Calculated properties

At the DFT-r2SCAN level, tetragonal Pd₄Ag₃Sb [I4/mmm, #139] (remark: elastically unstable) shows a mass density of 11 g/cm3.
At the DFT-r2SCAN level, orthorhombic LaY₃In₂ [Pmc2₁, #26] shows a mass density of 5.95 g/cm3.